First-principles data

Task: estimate the r2SCAN on HSE06 geometries result for the complex formed by a substitutional silicon impurity at the aluminum site and a substitutional carbon impurity at the oxygen site (Si_{Al}–C_{O}) in corundum (Al2O3) (charge +2, spin 1/2, about C1 symmetry, nucleus: O with 4 Al at 1.86 to 2.12 Å, 2.53 Å from the atom with the most spin).
Answer: nuclear quadrupole coupling constant of ¹⁷O 2.00 MHz and N↑ − N↓ in the atom's Voronoi cell 0.056 electrons

Q: What does HSE give for the complex formed by a substitutional sulfur impurity at the oxygen site and a substitutional magnesium impurity at the hafnium site (S_{O}–Mg_{Hf}) in monoclinic HfO2 (charge +1, spin 1/2, on the O site with 3 Hf at a mean 2.08 Å, about C1 symmetry, nucleus: O with 3 Hf at 2.10 to 2.18 Å and 1 Mg at 2.13 Å, 2.92 Å from the atom with the most spin) (remark: this charge is never the stable one; the sign means little, as η is near 1)?
A: The nuclear quadrupole coupling constant of ¹⁷O is 1.23 MHz and the electric field gradient asymmetry parameter is 0.95.